{"formula": "Co2CrS4", "sg": "P-42m, No. 111", "xc": "HSE", "remark": "doubtful", "calculated Eg [eV]": 0.59}
{"formula": "TiNb5Mo6", "sg": "Immm, No. 71", "xc": "PET-MAD-S 1.6 (machine-learned potential)", "Hill shear modulus [GPa]": 54.70, "Young's modulus (Voigt–Reuss–Hill average) [GPa]": 146.2, "Hill-averaged Poisson ratio": 0.337, "polycrystalline longitudinal sound velocity [km/s]": 4.972, "speed of sound (shear waves, polycrystal) [km/s]": 2.467, "elastic-constant Debye temperature TD [K]": 322.1}